DFT results

Task: estimate the DFT-r2SCAN result for orthorhombic Ti₄VB₆ in #65.
Answer: CIE 1976 lightness 74, redness (a*) 3, b* value 3 and CIELAB chroma 4

Q: What does r2SCAN+rVV10 give for trigonal LaPtSb in #156?
A: The CIE 1976 lightness is 70, the redness (a*) is -2, the b* value is -3 and the CIELAB chroma is 4.

Task: estimate the DFT-r2SCAN result for orthorhombic Mg₁₄AlSi in #38.
Answer: CIE 1976 lightness 95, redness (a*) 0.00, b* value 0.00 and CIELAB chroma 0.00

Task: estimate the DFT-r2SCAN result for tetragonal Mn₆Zn₂CN in #123.
Answer: CIE 1976 lightness 75, redness (a*) -1, b* value 3 and CIELAB chroma 3

Q: What does DFT-r2SCAN give for cubic CeMnNi₄ in #216?
A: The CIE 1976 lightness is 82, the redness (a*) is 0.00, the b* value is 1 and the CIELAB chroma is 2.

Task: estimate the DFT-r2SCAN result for tetragonal SrMg₂PtAu in #107.
Answer: CIE 1976 lightness 85, redness (a*) -4, b* value 15 and CIELAB chroma 16

Task: estimate the DFT-r2SCAN result for Sc5IrPt2In2 in P4/mbm.
Answer: CIE 1976 lightness 79, redness (a*) 1, b* value 4 and CIELAB chroma 4

Q: What does DFT-r2SCAN give for orthorhombic Ni₈AlGe₂ in #71?
A: The CIE 1976 lightness is 82, the redness (a*) is 1, the b* value is 12 and the CIELAB chroma is 12.

Task: estimate the DFT-r2SCAN result for monoclinic CaPtZn₁₁ in #12.
Answer: CIE 1976 lightness 86, redness (a*) 1, b* value 4 and CIELAB chroma 4

Q: What does DFT-r2SCAN give for monoclinic CuAuO₂ in #12?
A: The CIE 1976 lightness is 68, the redness (a*) is 2, the b* value is 6 and the CIELAB chroma is 7.

Q: What does DFT-r2SCAN give for Ag8Ga6Sn in R-3?
A: The CIE 1976 lightness is 91, the redness (a*) is 0.00, the b* value is 2 and the CIELAB chroma is 2.

Q: What does DFT-r2SCAN give for Zr2Ge in I4/mmm?
A: The CIE 1976 lightness is 78, the redness (a*) is 1, the b* value is 5 and the CIELAB chroma is 5.